PW6B95-D3(BJ)//ωB97X-D3(BJ) gives the gas-phase silylation Rh(hfac)(CO)2 + Si2H6 → Rh(SiH3)(CO)2 + SiH3OC(CF3)(CHC(CF3)(O)) (hfac: hexafluoroacetylacetonate) (remark: not checked against measurements) a TS enthalpy at 298 K relative to separated reactants (singlet pathway, step 2 of 2) of 79.2 kJ mol⁻¹.
HSE06 ΔSCF on r2SCAN+rVV10 geometries gives a surface Zr atom (bonded to 6 O, and to O of the adsorbate; 1.5 Å below the adsorbate-free surface's top heavy atom) beside intact adsorbed acetic acid on hydroxylated monoclinic ZrO2(-111), with 4.5 bridging OH per nm² (coverage 0.75 per nm²) (remark: its lab check passed, but had no case like this; its calibration, in a metal, may not carry over; at best metastable, as a reacted form is lower; a bond of the surface opens; less sure for a transition metal in a compound) a Zr 3d5/2 core ionization energy (relative to the vacuum level of the surface with no adsorbate, calibrated using one experimental peak) of 186.23 eV.
r2SCAN+rVV10 predicts that the band of the Mo-O stretch of O bonded to Mo and Si (mixed with the Si-O stretch of O bonded to Mo and Si; one mode per cell) at the reacting site after the step O-MoCl4* + H2O + H2O → O-MoCl3(OH)* + HCl + H2O (earlier: MoCl5 binds at O-H and loses Cl as HCl) on low-cristobalite SiO₂(101) (single-silanol coverage: 4.9 nm⁻²) (cell covering 1.6 square nanometres) (remark: not checked against measurements; the product may have lower forms) has an IR intensity per cell with the field normal to the surface of 380 km/mol.
optB88-vdW on rev-vdW-DF2 geometries gives an ordered monolayer of the thiol C2H6S (R-SH → RS* + H*, R = ethyl, H* on a surface anion) on clean alpha-Al₂O₃ (0001) (remark: not checked against measurements; a small difference, which magnifies errors) an incremental reaction energy per added molecule (2.56 → 3.41 nm⁻², negative if exothermic) of -1.7 eV and an incremental reaction energy per added molecule (3.41 → 5.11 nm⁻², negative if exothermic) of -1.6 eV.
rev-vdW-DF2 predicts that the reaction O2* → 2 O* on Ru(0001) precovered with 1.3 dmbd per nm² (1.59 nm² cell, dmbd: 2,3-dimethylbutadiene) (remark: this method missed its lab check on clean surfaces' barriers) has a transition-state energy relative to the separately adsorbed products of 3.95 eV.
r2SCAN-D4//PBE0-D3(BJ) predicts that the gas-phase reaction Cr(CO)5(NMe3) → Cr(CO)5 + NMe3 (remark: this method missed its lab check) has a bond dissociation enthalpy at 298 K of 129.0 kJ mol⁻¹.
RPBE//rev-vdW-DF2 predicts that SiHCH3 adsorbed on Ru/Si-terminated CsCl-type RuSi(110) (remark: the same calculation in rev-vdW-DF2 missed its lab check) has an E_f [CH₄(g)/SiH₄(g)/H₂(g) reference] of -0.04 eV.
CCSD(T)//ωB97X-D3(BJ) predicts that the gas-phase dissociative ionization e⁻ + PH2Ph → PH2⁺ + Ph + 2 e⁻ (remark: not checked against measurements) has a thermodynamic threshold energy at 0 K of 13.29 eV.
HSE06 on r2SCAN geometries predicts that a Ga atom (bonded to 4 O; 3.07 Å from the defect) at an O vacancy holding one H (charge +1; as H on metal; the missing O was bonded to 1 In, 1 Ga and 1 Zn; nearest metals Zn at 2.0 Å, Ga at 2.0 Å, In at 2.5 Å, Ga at 2.7 Å and Ga at 3.1 Å) in InGaZnO₄ with an amorphous structure (remark: such values missed their lab check; a learned potential made the glass) has a ⁷¹Ga quadrupolar coupling constant C_Q of 19.1 MHz.
r2SCAN-D4/SMD//B3LYP-D4 with 12 explicit outer waters predicts that F⁻ coordination to the [HfF₃(H₂O)₅]⁺ cation in water, giving neutral [HfF₄(H₂O)₂] with loss of 3 H₂O (remark: the same calculation in ωB97M-V/SMD missed its lab check; the method's mean absolute error on like measurements is 1.9 log units) has a log₁₀ K_bind (25 °C) of 3.4.
ωB97M-V//ωB97X-D3(BJ) predicts that gas-phase bond cleavage of the ICl cation yielding I + Cl⁺ (remark: not checked against measurements) has a 0 K dissociation energy of 5.08 eV.
HSE06 + transition-state theory with r2SCAN prefactors gives H interstitial in amorphous In-Zn-O (In:Zn = 1:2) (site-averaged value) (remark: a learned potential made the glass; not checked against measurements) an order of magnitude (log10) of the per-second rate at which the proton moves to another O by its lowest-barrier hop at 100 °C, charge state +1 of 3.6, an order of magnitude (log10) of the per-second rate at which the proton moves to another O by its lowest-barrier hop at 250 °C, charge state +1 of 6.4 and an order of magnitude (log10) of the per-second rate at which the proton moves to another O by its lowest-barrier hop at 400 °C, charge state +1 of 7.9.